Relaxed structures from a DFT study of interstitial H near the interface of SiO2 on Si0.75Ge0.25(110) strained to Si

They can include metastable forms and reference structures, such as a clean host or a free molecule. Learned potentials proposed many of the starting structures, and made any amorphous part.

A periodic cell (Ge48H13O146Si256, charge -1), relaxed in HSE06:
463
Lattice="10.8886 11.5491 0 -10.8886 11.5491 0 -0.1192 0.8476 31.2664" pbc="T T T"
Si 1.512 15.651 0.55
Si 1.508 4.095 0.554
Si -2.924 6.084 0.637
Si -9.39 11.874 0.643
Si 1.498 11.874 0.642
Si 7.935 13.721 0.648
Si -2.924 17.634 0.637
Si 2.86 6.041 0.685
Si 1.466 7.905 0.668
Si -8.161 9.885 0.73
Si 2.728 9.885 0.729
Si -2.952 13.721 0.655
Si 2.864 17.596 0.678
Si 1.464 19.455 0.667
Si 6.706 8.039 0.848
Si -2.822 9.943 0.815
Si 8.061 9.944 0.808
Si -7.985 13.756 0.793
Si 2.902 13.758 0.785
Si 6.683 15.692 0.849
Si -4.179 8.04 0.851
Si -4.256 11.776 0.874
Si 6.626 11.778 0.862
Si -4.204 15.691 0.853
Si -0.001 0.308 2.516
Si -1.395 2.208 2.466
Si 0.016 4.126 2.461
Si -1.398 6.027 2.47
Si 0.001 11.857 2.517
Si -1.391 13.759 2.471
Si 0.018 15.678 2.458
Si -1.398 17.577 2.47
Ge 0.012 7.954 2.582
Si -1.35 9.93 2.624
Ge 0.011 19.505 2.58
Si -1.354 21.48 2.619
Si 4.023 6.049 2.721
Si -6.901 9.909 2.713
Si 3.988 9.909 2.711
Si 4.025 17.6 2.715
Ge -5.496 7.998 2.804
Ge 5.391 7.997 2.803
Si -5.544 11.801 2.799
Si 5.344 11.802 2.791
Si -6.841 13.733 2.804
Si 4.047 13.735 2.796
Ge -5.486 15.678 2.827
Ge 5.403 15.679 2.824
Si 1.279 4.165 4.494
Si -2.689 6.047 4.499
Si -9.658 11.821 4.55
Si 1.232 11.822 4.549
Si -2.731 13.747 4.472
Si 8.157 13.747 4.467
Si 1.281 15.716 4.49
Si -2.69 17.597 4.499
Si 2.665 6.049 4.611
Si 1.296 7.945 4.621
Ge -2.705 9.908 4.607
Ge 2.641 9.905 4.649
Ge 8.182 9.909 4.604
Si -4.105 11.843 4.627
Si 6.781 11.844 4.621
Ge 2.607 13.753 4.65
Si 2.665 17.6 4.604
Si 1.296 19.495 4.619
Si -4.065 7.947 4.68
Si 6.822 7.948 4.679
Ge -8.247 9.906 4.652
Ge -8.283 13.752 4.655
Si -4.032 15.684 4.673
Si 6.857 15.683 4.671
Si -0.043 0.244 6.514
Ge -1.429 2.169 6.479
Ge -0.025 4.152 6.499
Si 4.076 6.045 6.512
Si -1.397 6.09 6.469
Si -0.042 11.793 6.514
Ge -1.427 13.719 6.484
Ge -0.025 15.703 6.495
Si -1.396 17.642 6.468
Si 4.077 17.594 6.504
Si -5.457 7.973 6.576
Si -0.031 7.979 6.556
Si 5.43 7.973 6.575
Si -6.807 9.9 6.575
Si -1.379 9.89 6.585
Si 4.081 9.901 6.571
Si -5.432 11.808 6.568
Si 5.456 11.808 6.564
Ge -6.816 13.758 6.599
Ge 4.073 13.759 6.594
Si -5.423 15.697 6.563
Si 5.467 15.697 6.562
Si -0.031 19.532 6.555
Si -1.382 21.44 6.584
Ge -2.77 6.063 8.427
Ge -2.77 17.616 8.425
Si 1.328 4.108 8.486
Ge 2.711 6.052 8.483
Si -4.145 8.008 8.528
Si 1.331 7.998 8.481
Si 6.741 8.01 8.528
Si -8.154 9.875 8.508
Si -2.747 9.898 8.499
Si 2.733 9.873 8.504
Si 8.14 9.9 8.499
Ge -9.55 11.816 8.475
Si -4.1 11.815 8.495
Ge 1.341 11.818 8.473
Si 6.786 11.817 8.492
Si -2.77 13.74 8.471
Si 8.121 13.739 8.465
Si -8.193 13.771 8.538
Si 2.697 13.773 8.533
Si -4.119 15.654 8.498
Si 1.33 15.659 8.479
Si 6.769 15.651 8.498
Ge 2.712 17.604 8.473
Si 1.332 19.55 8.48
Si -1.409 2.187 10.388
Si -0.017 4.081 10.413
Ge -1.35 6.06 10.404
Si 4.069 6.088 10.445
Si 0.012 8.019 10.435
Si -1.381 9.9 10.415
Ge -5.49 11.813 10.447
Si -0.042 11.82 10.436
Ge 5.398 11.813 10.446
Si -1.406 13.738 10.393
Si -0.017 15.636 10.406
Ge -1.348 17.616 10.401
Si 4.073 17.637 10.428
Si 0.014 19.576 10.436
Si -1.386 21.451 10.417
Si -0.042 23.37 10.439
Si -5.463 7.987 10.481
Si 5.423 7.987 10.481
Si -6.86 9.86 10.478
Si 4.027 9.861 10.469
Si -6.883 13.752 10.469
Si 4.006 13.752 10.463
Ge -5.479 15.676 10.461
Ge 5.412 15.675 10.465
Si 1.344 11.805 12.348
Si -2.767 13.744 12.317
Si 8.133 13.74 12.314
Si 1.32 15.653 12.34
Si 1.307 4.094 12.359
Ge -2.76 6.048 12.392
Ge 2.666 6.059 12.371
Si -4.151 7.99 12.438
Si 1.301 8.019 12.409
Si 6.731 7.994 12.439
Si -8.186 9.904 12.427
Ge -2.734 9.898 12.388
Si 2.702 9.896 12.416
Ge 8.15 9.905 12.392
Si -9.551 11.807 12.357
Si -4.121 11.836 12.405
Si 6.765 11.843 12.403
Si -8.216 13.735 12.393
Si 2.675 13.738 12.389
Si -4.115 15.647 12.415
Si 6.777 15.635 12.418
Ge -2.761 17.608 12.386
Ge 2.679 17.618 12.355
Si 1.306 19.573 12.41
Ge -1.367 13.769 14.237
Ge -1.449 2.216 14.292
Si -0.017 4.119 14.289
Si -1.355 6.047 14.311
Si -5.481 11.825 14.324
Ge 0.011 11.778 14.331
Si 5.422 11.828 14.334
Si -6.843 13.722 14.305
Si 4.062 13.722 14.287
Si -5.477 15.624 14.329
Si 0.006 15.709 14.279
Si -1.356 17.621 14.303
Ge 4.113 17.604 14.331
Ge -0.002 23.367 14.331
Ge 4.07 6.059 14.373
Si -5.465 8.035 14.399
Si -0.034 7.968 14.354
Si 5.408 8.028 14.398
Si -6.867 9.919 14.405
Si -1.402 9.857 14.372
Si 4.031 9.926 14.38
Si 5.447 15.609 14.356
Si -0.037 19.545 14.351
Si -1.401 21.435 14.372
Si 1.459 15.654 16.127
Si 1.393 4.073 16.175
Ge -2.813 6.006 16.194
Si 8.06 9.95 16.238
Si -4.125 11.821 16.24
Si 6.796 11.91 16.233
Si 2.777 13.723 16.236
Ge -2.804 17.615 16.196
Si 2.713 17.602 16.248
Si 2.69 6.006 16.323
Si -2.805 9.9 16.258
Si -9.564 11.867 16.327
Si 1.357 11.853 16.307
Si -8.13 13.723 16.256
Ge -2.695 13.747 16.25
Si 6.803 15.537 16.265
Si -4.146 15.647 16.25
Si -4.173 7.992 16.379
Ge 1.296 7.965 16.368
Si 6.713 8.045 16.365
Si -8.199 9.945 16.393
Si 2.7 9.92 16.357
Ge 1.29 19.537 16.365
Ge 8.395 13.718 16.488
Si 0.193 15.747 18.043
Si -1.382 5.901 18.064
Si -1.222 13.884 18.147
Si -1.358 17.505 18.056
Si -1.507 21.561 18.15
Si 0.237 4.198 18.177
Si 4.084 6.02 18.222
Si -1.463 9.971 18.165
Si -5.428 11.8 18.193
Si -0.027 11.83 18.227
Si 5.456 11.811 18.166
Si -6.772 13.731 18.191
Si 4.109 13.735 18.185
Si -5.438 15.657 18.218
Si 5.433 15.663 18.187
Si 4.027 17.536 18.173
Si -5.586 7.931 18.342
Si -0.241 7.952 18.251
Si 5.316 7.983 18.329
Si 4 9.997 18.347
Si -0.241 19.562 18.26
Si -0.014 23.358 18.284
Si -6.852 9.961 18.372
Si -0.846 2.331 19.04
O 8.465 14.334 19.307
O 1.282 4.589 19.402
O -2.345 5.527 19.353
H -7.68 13.713 19.376
H 3.18 13.719 19.353
O -2.236 14.301 19.379
O -2.276 17.047 19.353
O 8.497 10.135 19.542
O -9.918 11.35 19.529
O -4.451 11.736 19.521
O 6.383 11.728 19.53
O 1.071 15.842 19.451
O 3.101 17.524 19.537
O -2.348 10.129 19.552
O 0.886 11.669 19.588
O -4.486 15.641 19.571
O 6.299 15.722 19.601
O 3.34 6.112 19.691
O 3.118 10.287 19.727
O -4.794 7.681 19.787
O 6.109 7.718 19.774
O -7.614 10.221 19.824
Si -3.011 4.161 19.918
Si -2.912 15.671 19.921
H -0.298 2.284 20.439
Si -3.459 10.871 20.448
Si 7.395 10.88 20.446
Si 1.917 16.855 20.394
Si 2.073 5.489 20.465
Si 0.305 7.97 20.524
Si 1.776 10.711 20.541
Si 0.321 19.462 20.533
Si -9.012 10.559 20.586
O 1.16 6.686 21.043
O 1.016 9.356 20.959
O 0.977 18.035 20.964
O 1.233 20.7 21.046
H -1.002 7.932 21.204
H -0.981 19.559 21.22
Si -4.762 8.196 21.31
Si 6.116 8.205 21.307
O -4.223 9.72 21.288
O 6.647 9.731 21.308
O -2.66 4.148 21.477
O -2.807 11.903 21.507
O 8.051 11.919 21.498
O -2.62 15.672 21.486
O 2.515 16.051 21.65
O 2.55 4.594 21.711
O -8.913 11.453 21.925
O 1.981 11.508 21.923
O -6.231 8.22 22.005
O 4.642 8.216 21.996
O -3.875 7.228 22.283
O -3.89 18.779 22.278
O -7.836 13.678 22.541
O 3.12 13.666 22.611
O -5.921 15.503 22.592
O 4.962 15.547 22.583
Si -7.521 15.249 22.742
Si 3.369 15.254 22.733
Si -2.172 4.595 22.924
Si -2.159 16.148 22.933
O -1.694 6.148 23.009
Si -3.167 12.375 23.006
Si 7.686 12.384 23
O -4.262 13.55 23.039
O 6.597 13.566 23.034
O -1.704 17.709 23.004
Si -8.813 12.53 23.121
Si 2.098 12.542 23.152
O -0.936 3.697 23.419
O -0.918 15.268 23.444
Si -2.768 7.271 23.478
Si -2.783 18.827 23.475
O 0.693 1.663 23.621
Si -6.41 8.347 23.605
Si 4.459 8.334 23.597
O 0.727 13.253 23.643
Si -4.787 14.954 23.617
Si 6.085 14.975 23.611
O -2.436 8.859 23.661
O -2.463 20.417 23.656
O -3.514 4.378 23.827
O -3.838 11.151 23.784
O 7.009 11.159 23.771
O -1.828 12.815 23.765
O 9.022 12.808 23.773
O -3.508 15.924 23.821
O -7.628 9.316 23.977
O 3.225 9.284 23.969
Si -0.687 2.278 24.157
O 4.116 6.869 24.216
O -5.027 8.907 24.249
O 5.834 8.91 24.245
Si -0.666 13.844 24.173
O 4.114 18.435 24.219
O 2.957 4.033 24.281
O 2.94 15.637 24.259
Si -3.625 9.701 24.41
Si 7.234 9.712 24.4
O -8.188 11.805 24.435
O 2.689 11.774 24.453
H 0.446 20.748 24.738
H 0.411 9.184 24.766
O 0.808 10.051 24.834
O 0.83 21.62 24.811
O -3.039 6.852 25.043
Si -8.465 10.295 24.954
Si 2.404 10.263 24.96
O -3.049 18.403 25.04
O -5.522 14.822 25.064
O 5.338 14.845 25.052
Si -6.971 15.345 25.568
Si 3.889 15.374 25.552
Si 3.617 6.699 25.749
Si 3.603 18.268 25.748
O -0.772 2.543 25.765
O -0.77 14.096 25.78
O 2.015 6.954 25.868
O 2.001 18.528 25.855
O -3.265 9.921 25.969
O 7.599 9.935 25.957
O -0.586 7.152 26.139
O -0.598 18.705 26.14
O -1.811 4.888 26.339
O 4.019 5.236 26.308
Si -2.068 6.48 26.286
O -1.824 16.438 26.338
O 3.994 16.804 26.31
Si -2.08 18.032 26.284
O 2.893 10.024 26.492
O -7.992 10.057 26.492
H -4.183 12.26 26.467
H 6.663 12.263 26.471
O -7.604 14.238 26.538
O 3.246 14.259 26.511
O 4.381 7.841 26.583
O -6.522 7.86 26.583
Si -1.414 3.445 26.946
Si 0.817 7.043 26.945
Si 0.808 18.602 26.938
Si -4.09 10.895 26.983
Si 6.78 10.899 26.982
Si -1.42 15 26.954
O -5.551 10.28 27.178
O 5.329 10.266 27.199
Si -6.799 9.294 27.276
Si 4.088 9.271 27.279
O -2.748 7.042 27.636
O -2.743 14.36 27.646
O 8.148 14.362 27.64
O -2.761 18.589 27.636
O -9.491 12.864 27.819
O 1.392 12.868 27.816
O 0.892 5.781 27.921
O 1.015 8.321 27.896
Si 2.661 13.852 27.946
O 0.896 17.335 27.908
O 1.01 19.876 27.895
Si -8.219 13.841 27.962
O -0.385 3.595 28.189
O -0.394 15.159 28.197
O -3.383 10.894 28.434
O 7.505 10.906 28.424
O -1.001 12.039 28.574
O 9.889 12.043 28.572
O 2.191 3.643 28.719
O -1.189 9.444 28.736
O 2.186 15.198 28.714
O -1.194 20.997 28.732
Si 0.806 4.468 28.829
O -7.011 8.91 28.838
O 3.865 8.884 28.839
O 3.766 13.07 28.832
Si 0.806 16.029 28.825
O -3.5 4.966 28.935
O -7.127 13.054 28.861
O -3.501 16.51 28.939
Si -3.459 6.563 28.998
Si -10.329 12.133 28.984
Si 0.56 12.132 28.982
Si -3.42 14.915 29.01
Si 7.472 14.92 29.003
Si -3.463 18.107 29
O -4.964 7.156 29.085
Si 0.373 9.196 29.072
O 1.131 10.625 29.142
Si -1.942 10.828 29.106
Si 8.944 10.833 29.1
O -4.94 14.4 29.103
O 5.951 14.408 29.097
O -4.97 18.694 29.092
Si 0.367 20.747 29.073
O 1.127 22.174 29.148
Si -6.117 8.005 29.847
Si 4.765 7.992 29.853
Si -6.075 13.63 29.94
Si 4.811 13.636 29.924
O -2.576 6.993 30.299
O -2.571 14.481 30.331
O 8.32 14.485 30.325
O -2.577 18.54 30.299
O 0.559 4.85 30.38
O -10.209 12.883 30.414
O 0.68 12.88 30.412
O 0.563 16.415 30.376
O 0.498 8.527 30.533
O 0.491 20.076 30.534
O 3.778 18.556 30.65
O 3.778 6.993 30.661
O -2.045 10.921 30.708
O 8.838 10.923 30.701
O -5.365 12.472 30.809
O 5.517 12.476 30.795
O -5.369 9.006 30.867
O 5.513 9 30.866
H -7.33 10.753 30.862
H 3.558 10.753 30.86
O -6.888 14.611 30.934
O 3.993 14.611 30.92
H -5.299 16.578 31.004
H 5.587 16.582 31.001
